Simulation summary

monoclinic Co2SnO5 (C2/c) was studied in PBE+U, where its largest spin moment on one atom equals 2.990 μB.

Within DFT (r2SCAN), trigonal K6Na8Mn2O9 (P-3) is found to have a largest spin moment on one atom of 4.390 μB.

Within DFT (LDA), an ultrathin sheet of chromium(III) chloride (CrCl3) (both in-plane lattice constants changed by +3%) is found to have a largest spin moment on one atom of 2.667 μB, an energy relative to the unstrained cell of 8.998 meV/atom and a mean in-plane stress, positive in tension of 1.443 N/m.

Within DFT (r2SCAN), MgMn3Zn4O8 (Cm) is found to have a largest spin moment on one atom of 4.440 μB.

Within DFT (PBE), rhombohedral YZr2Co9 (R3m) is found to have a largest spin moment on one atom of 1.280 μB.

Within PBE+U, monoclinic PdCo2P2O8 (P21/c) is found to have a largest spin moment on one atom of 2.780 μB.

MnSiN2 (Cm) was studied in DFT (PBEsol), where its largest spin moment on one atom equals 1.911 μB.

NiTiF6 (Fm-3m) was studied in WC, where its largest spin moment on one atom equals 1.730 μB.